Calculated properties

crystal & space group & system & functional & remark & result \\
\hline
ordered WS$_{1.5}$Se$_{0.5}$ & - & 2D sheet, +1.5% uniaxial strain along a shortest lattice vector, other dimensions held & DFT-PBEsol & - & energy relative to the unstrained cell 2.786 meV/atom; uniaxial stress, positive in tension 2.095 N/m \\
SrZn2Sb2 & P-3m1 & +3% uniaxial strain along [11-20] & RPBE & - & energy relative to the unstrained cell 4.946 meV/atom; uniaxial stress, positive in tension 1.750 GPa \\
Al$_{3}$GaO$_{12}$Zn$_{6}$ & Cm, No. 8 & -1% biaxial strain in the (001) plane & SevenNet-l3i5 (machine-learned potential) & - & energy relative to the unstrained cell 1.454 meV/atom; mean in-plane stress, positive in tension -2.096 GPa \\
ordered Ge$_{1.5}$Si$_{1.5}$N$_{4}$ & Pm, No. 6 & -2% biaxial strain in the (010) plane & DFT-PBEsol & doubtful & energy relative to the unstrained cell 14.42 meV/atom \\
PdPtSi$_{2}$ & Pmn2$_{1}$, No. 31 & +2.4% uniaxial strain along [100], other dimensions held & PET-MAD-S 1.6 (machine-learned potential) & - & energy relative to the unstrained cell 5.415 meV/atom; uniaxial stress, positive in tension 4.763 GPa \\
ordered InAs$_{0.75}$Sb$_{0.25}$ & Cm, No. 8 & +1% biaxial strain in the (001) plane & DFT (LDA) & - & energy relative to the unstrained cell 1.588 meV/atom; mean in-plane stress, positive in tension 0.852 GPa \\
ordered InSe$_{0.5}$S$_{0.5}$ & R3m, No. 160 & +2.25% biaxial strain in the (0001) plane & PBE+D3(BJ) & - & energy relative to the unstrained cell 6.426 meV/atom; mean in-plane stress, positive in tension 1.611 GPa \\
CoCuGaSb & Pmc21 & -2% biaxial strain in the (001) plane & SevenNet-l3i5 (machine-learned potential) & - & energy relative to the unstrained cell 1.647 meV/atom; mean in-plane stress, positive in tension -0.955 GPa \\
TiMoSe2S2 & P-6m2 & -3% biaxial strain in the (0001) plane & GFN1-xTB (tight binding) & doubtful: it relaxed to a cell whose proportions differ from the given one's by over 8% & energy relative to the unstrained cell 16.24 meV/atom; mean in-plane stress, positive in tension -4.932 GPa \\
Cu2ZnSnS4 & I-4 & +1.6% biaxial strain in the (001) plane & PET-OMat-S (machine-learned potential) & - & energy relative to the unstrained cell 2.421 meV/atom; mean in-plane stress, positive in tension 1.172 GPa \\
Cu$_{2}$S & Pn-3m, No. 224 & -1.5% biaxial strain in the (001) plane & DFT-r2SCAN & - & energy relative to the unstrained cell 0.402 meV/atom; mean in-plane stress, positive in tension -0.146 GPa \\
KRbS$_{3}$ & Cmc2$_{1}$, No. 36 & +3% uniaxial strain along [001], other dimensions held & DFT (LDA) & - & energy relative to the unstrained cell 2.111 meV/atom; uniaxial stress, positive in tension 0.827 GPa \\
WO3 & Pm-3m & -2% biaxial strain in the (110) plane & PET-OMAD-S (machine-learned potential) & - & energy relative to the unstrained cell 15.54 meV/atom; mean in-plane stress, positive in tension -9.305 GPa \\
Sr3ZrTi2O9 & P-3m1 & +1.5% biaxial strain in the (11-20) plane, other dimensions held & DFT-PBEsol & - & energy relative to the unstrained cell 6.516 meV/atom; mean in-plane stress, positive in tension 5.714 GPa \\
ilmenite-type LiNbO3 & R-3 & +2.4% biaxial strain in the (0001) plane & PET-OMat-S (machine-learned potential) & - & energy relative to the unstrained cell 11.42 meV/atom; mean in-plane stress, positive in tension 6.372 GPa \\
Ti4MoN5 & C2/m & -1% biaxial strain in the (001) plane & PET-OMAD-S (machine-learned potential) & - & energy relative to the unstrained cell 2.752 meV/atom; mean in-plane stress, positive in tension -4.731 GPa \\